{"compound": "ordered Sc0.5In0.5N", "space_group": "P4/mmm, no. 123", "method": "WC", "remark": "doubtful: it includes the strain energy of another functional's geometry", "excess enthalpy over a mechanical mixture of Fm-3m InN and Fm-3m ScN [meV/atom]": 75.49}